Computed values

When Si3GeSn2 in P3m1 is calculated with PBE (remark: doubtful), the N(E) within ~0.2 eV of EF is 0.021 states/eV per atom.
We ran WC on the (110) Al4PtCoRu2 surface in P4/mmm (t_film = 10.5 Å) and found that its N(E) within ~0.2 eV of EF is 0.609 states/eV per atom.
When the (10-10) surface of α-Ta2C in P-3m1 (10.7 Å film) is calculated with PBEsol, the N(E) within ~0.2 eV of EF is 0.706 states/eV per atom.
We ran PBEsol on the (010) surface of HfTaSi in Pnma (3.6 Å film) and found that its N(E) within ~0.2 eV of EF is 0.768 states/eV per atom.
When the (001) Zintl phase TlNa surface (t_film = 5.6 Å) is calculated with AM05 (remark: doubtful), the N(E) within ~0.2 eV of EF is 0.735 states/eV per atom.
When a (100) film of ordered PtGe0.5Si0.5 (thickness t ≈ 7 Å (ordered-cell indices), Pb substitution at the outermost Ge sites) is calculated with r2SCAN+SOC, the N(E) within ~0.2 eV of EF is 0.375 states/eV per atom.
When the (100) surface of FeCo4 in C2/m (3.6 Å film) is calculated with PBE, the N(E) within ~0.2 eV of EF is 1.107 states/eV per atom, the spin polarization P close to the Fermi level is -70.64 % and the highest spin moment of any atom is 2.736 Bohr magnetons.
When the (010) NiFeB2 surface in Pmn2_1 (t_film = 15.6 Å) is calculated with PBE (remark: doubtful), the N(E) within ~0.2 eV of EF is 0.637 states/eV per atom.
We ran AM05 on ScZn2Te3H in P-6m2 and found that its N(E) within ~0.2 eV of EF is 0.129 states/eV per atom.
When the (001) Al2Ni surface in Immm (t_film = 8.0 Å) is calculated with LDA, the N(E) within ~0.2 eV of EF is 0.500 states/eV per atom.
We ran optB88-vdW on a sheet of TaSnSe4 in P2/m (2 layers) and found that its N(E) within ~0.2 eV of EF is 0.413 states/eV per atom.
When the (100) Ru2LaAs2 surface in I4/mmm (t_film = 8.4 Å) is calculated with PBEsol, the N(E) within ~0.2 eV of EF is 0.710 states/eV per atom.